Computed values

With HSE06+D3, we obtain for YTeBr (space group Pmmn, orthorhombic) (+1% isotropic strain within the (001) plane) a calculated direct band gap of 2.303 eV, an E_strained − E_unstrained of 1.622 meV atom⁻¹ and a mean in-plane stress σ∥ (positive = tensile) of 0.817 GPa.
Calculations on hcp Pb (space group P63/mmc) (started as hcp) with PET-OMAD-S (machine-learned potential) yield a Debye temperature from elastic constants of 88.06 K. Experiment gives Pb (phase not stated) a Debye temperature of 105 K (low temperature limit).
Calculations on AuSeBr (space group P-1, triclinic) with rVV10 yield a maximum zone-centre phonon frequency ω_max of the modelled cell of 233.4 cm-1.
Calculations on InHgCsI6 (space group P312, trigonal) with r2SCAN+D4 (remark: doubtful) yield an electron effective mass m* of 0.59 m_e.
With MACE-MPA-0 (machine-learned potential), we obtain for Ti3W2Zn (space group Cmmm) a formation energy per atom of -0.06 eV atom⁻¹.
With AM05, we obtain for TlCo3Mn2 (space group Cmmm, orthorhombic) (lattice parameters set to Mn2Co3Al values) a total magnetic moment per atom of 1.38 μB per atom.
With r2SCAN, we obtain for Zn4KP2As (space group P4/mmm, tetragonal) (lattice parameters set to RbZn4P2As values) a softest optical mode frequency at q = 0 (negative if unstable) of 48.66 cm-1.
With LDA, we obtain for GaInTe (space group P3m1, trigonal) a B0 of 41 GPa.
With PET-OMat-S (machine-learned potential), we obtain for PdPtFeTa (space group I-4m2, tetragonal) (-2% isotropic strain within the (001) plane) a softest optical mode frequency at q = 0 (negative if unstable) of 125.9 cm-1.
Calculations on InVO4 (indium vanadate) (space group Cmcm, orthorhombic) with DD-PBE0 yield a calculated band gap Eg of 5.57 eV.
With LDA, we obtain for Z phase (CrNbN) (ε_[001] = -2%, uniaxial) an electronic DOS in a window of about ±0.2 eV centered on the Fermi energy of 0.390 states/eV per atom, an E_strained − E_unstrained of 7.683 meV atom⁻¹ and a tension-positive uniaxial stress of -11.33 GPa.
Calculations on MgAg2SnSe4 (space group I-42m) (+0.5% biaxial strain in the (100) plane) with SevenNet-l3i5+D3(BJ) (machine-learned potential) yield a softest optical mode frequency at q = 0 (negative if unstable) of 26.45 cm-1.